Computed values

When Co2 Cu1 Fe2 Ni7 (space group P-4m2) is calculated with DFT (PBEsol), the density of states within about 0.4 eV of the Fermi level is 0.992 states/eV per atom, the spin polarisation near the Fermi level is -54.74 % and the largest spin moment on one atom is 2.624 μB. We ran PBE+D3(BJ) on ordered Ta<sub>0.25</sub>Nb<sub>0.75</sub>SSe (space group P3m1) ((0001)-plane biaxial strain: +2.4%) (remark: doubtful: the average over energy may be far from the value at the Fermi level itself, and can even change the other way) and found that its density of states within about 0.4 eV of the Fermi level is 0.689 states/eV per atom.